La2RhO4 (space group Cmce)
functional: r2SCAN meta-GGA
heat of formation: -2.70 eV/atom

Fe3Cl8 (space group No. 164)
functional: r2SCAN+rVV10
heat of formation: -1.15 eV/atom

Ca2CN2Te (space group No. 12)
functional: r2SCAN+rVV10
heat of formation: -1.31 eV/atom

Ir2Ca2B (space group No. 15)
functional: r2SCAN meta-GGA
heat of formation: -0.49 eV/atom

BaPb2Bi (space group P4/mmm)
functional: r2SCAN meta-GGA
heat of formation: -0.50 eV/atom

NiHgRb2Cl6 (space group No. 166)
functional: r2SCAN+rVV10
heat of formation: -1.52 eV/atom

Ti4Ca3F22 (space group No. 3)
functional: r2SCAN+U
heat of formation: -3.83 eV/atom

NiTaO4 (space group P2)
functional: r2SCAN meta-GGA
heat of formation: -2.18 eV/atom